Simulation summary

crystal; system; theory; remark; energy of reactive adsorption from the gas phase, negative for exothermic adsorption [eV]
CF on amorphous SiO2 with 4.1 OH/nm²; coverage 0.69 per nm², reacted: split into CO (with O from the surface, on Si) and F (on Si), 1 C-F bond opened; r2SCAN+rVV10; "this method missed its lab check; one small patch, and a learned potential made the glass; the surface is metastable, as it has a lower form; other products may be lower"; -2.46
OH adsorbed on hydroxylated α-Al2O3(0001), with 15.3 bridging OH per nm²; coverage 0.73 per nm², reacted: OH2 (with H from the surface, unbound); RPBE-D3//r2SCAN+rVV10; "not checked against measurements; other products may be lower"; -1.00
PCl3 adsorbate on a clean NiSi(010) substrate, space group Pnma (No. 62, standard setting), b shortest; coverage 0.89 per nm², reacted: split into PCl2 (on Ni and Si) and Cl (on Si), 1 P-Cl bond opened; vdW-DF2; "not checked against measurements; the thin slab distorts; the surface is metastable, as it has a lower form; other products may be lower"; -2.04
acetic acid adsorbed on Si(111), with one H on each top Si atom; coverage 0.87 per nm², reacted: C2H5O2 (with H from the surface, on Si); r2SCAN+rVV10; "not checked against measurements; other products may be lower"; -1.03
hexafluorobutadiene adsorbed on bare monoclinic HfO2(-111); coverage 0.76 per nm², reacted: split into C4F5 (on Hf and O) and F (on Hf), 1 C-F bond opened; ωB97M-V//r2SCAN+rVV10; "not checked against measurements; other products may be lower"; -3.04
GaMe3 adsorbed on bare θ-TaN(0001), ending in Ta; coverage 1.12 per nm², reacted: split into GaCH3 (on Ta), CH2 (on Ta), H (on Ta) and CH3 (on Ta), 2 Ga-C and 1 C-H bonds opened; rev-vdW-DF2; "the same calculation in r2SCAN+rVV10 missed its lab check; the surface is metastable, as it has a lower form; other products may be lower"; -5.74
HBr on GaN(0001) with 75% of top Ga sites capped by OH and 25% by H2O; coverage 0.95 per nm², reacted: split into Br (unbound) and H (on O), 1 Br-H bond opened; rev-vdW-DF2//r2SCAN+rVV10; "not checked against measurements; the slab has an unscreened polarization field; the surface is metastable, as it has a lower form; other products may be lower"; -0.97
O adatom on H-terminated Ge(110) (one H per top-layer Ge atom); coverage 0.74 per nm², reacted: OH (with H from the surface, on Ge); r2SCAN+rVV10; "not checked against measurements; other products may be lower"; -5.38
acetic acid adsorbed on bare wurtzite ZnO(10-10); coverage 0.75 per nm², reacted: split into C2H3O2 (on Zn) and H (on O), 1 O-H bond opened; rev-vdW-DF2//r2SCAN+rVV10; not checked against measurements; -2.09
H2S adsorbed on bare β-Si3N4(0001); coverage 0.67 per nm², reacted: split into SH (on Si) and H (on N), 1 S-H bond opened; ωB97M-V//r2SCAN+rVV10; "not checked against measurements; the surface is metastable, as it has a lower form; other products may be lower"; -3.30
Cl2 adsorption complex on fully NH-terminated TiN(111), the NH sitting in the following N layer positions; coverage 1.08 per nm², reacted: split into 2 × Cl (on Ti), 1 Cl-Cl bond opened; r2SCAN+rVV10; "not checked against measurements; an idealized termination"; -3.44
HCl on an otherwise clean W(110) surface; coverage 0.88 per nm², reacted: split into Cl (on W) and H (on W), 1 Cl-H bond opened; vdW-DF2; "the same calculation in r2SCAN+rVV10 missed its lab check; other products may be lower"; -2.22